Simulation summary

Q: What does r2SCAN+rVV10 give for Cs2GeSe4 (C2/m)?
A: The constant-volume specific heat capacity at 298 K is 0.257 J/g·K.

Task: estimate the r2SCAN+rVV10 result for MgCaBaAs2 (Cmc21).
Answer: constant-volume specific heat capacity at 298 K 0.336 J/g·K

Task: estimate the r2SCAN+rVV10 result for PrOBr (P4/nmm).
Answer: constant-volume specific heat capacity at 298 K 0.280 J/g·K

Q: What does r²SCAN give for PdAg3F6 (P21/c)?
A: The constant-volume specific heat capacity at 298 K is 0.418 J/g·K.

Task: estimate the r²SCAN result for ordered ZnSn0.5Si0.5N2 (Pmn21).
Answer: constant-volume specific heat capacity at 298 K 0.415 J/g·K

Task: estimate the r2SCAN+U result for GaNiF6 (R-3).
Answer: constant-volume specific heat capacity at 298 K 0.672 J/g·K

Q: What does r2SCAN+rVV10 give for Ba3GaS4Br (Pnma)?
A: The constant-volume specific heat capacity at 298 K is 0.306 J/g·K.

Task: estimate the r2SCAN+rVV10 result for Ba3In2P4 (Pnnm).
Answer: constant-volume specific heat capacity at 298 K 0.277 J/g·K

Q: What does r²SCAN give for InZnLaS3 (Pnma)?
A: The constant-volume specific heat capacity at 298 K is 0.341 J/g·K.

Q: What does r²SCAN give for PbAg2O2 (C2/c)?
A: The constant-volume specific heat capacity at 298 K is 0.242 J/g·K.

Task: estimate the r²SCAN result for Mo2Cu3O9 (P-1).
Answer: constant-volume specific heat capacity at 298 K 0.500 J/g·K

Task: estimate the r2SCAN+rVV10 result for ZnSr2As2 (Cmc21).
Answer: constant-volume specific heat capacity at 298 K 0.308 J/g·K

Q: What does r²SCAN give for half-Heusler IrZrAs?
A: The constant-volume specific heat capacity at 298 K is 0.197 J/g·K.

Q: What does r2SCAN+U give for TiFeO3 (Cc)?
A: The constant-volume specific heat capacity at 298 K is 0.634 J/g·K.

Task: estimate the r²SCAN result for Sn3SbF9 (Pbcm).
Answer: constant-volume specific heat capacity at 298 K 0.449 J/g·K

Task: estimate the r2SCAN+U result for monazite CrLaO4.
Answer: constant-volume specific heat capacity at 298 K 0.447 J/g·K

Task: estimate the r²SCAN result for SrCuTe2O6 (C2/c).
Answer: constant-volume specific heat capacity at 298 K 0.396 J/g·K

Task: estimate the r²SCAN result for ZnAgAsS3 (Cc).
Answer: constant-volume specific heat capacity at 298 K 0.400 J/g·K

Q: What does r²SCAN give for Bi2MgTiO6 (P1)?
A: The constant-volume specific heat capacity at 298 K is 0.335 J/g·K.

Q: What does r²SCAN give for MgSrP3O2N5 (P21/c)?
A: The constant-volume specific heat capacity at 298 K is 0.588 J/g·K.

Q: What does r²SCAN give for Y2CaO4 (Cmcm)?
A: The constant-volume specific heat capacity at 298 K is 0.511 J/g·K.

Task: estimate the r²SCAN result for CrAl3S6 (R3).
Answer: constant-volume specific heat capacity at 298 K 0.661 J/g·K

Task: estimate the r2SCAN+U+rVV10 result for Tl2Ni(H2P2O7)2·2H2O (P-1).
Answer: constant-volume specific heat capacity at 298 K 0.497 J/g·K

Task: estimate the r2SCAN+rVV10 result for Ba3SiS5 (I4/mcm).
Answer: constant-volume specific heat capacity at 298 K 0.340 J/g·K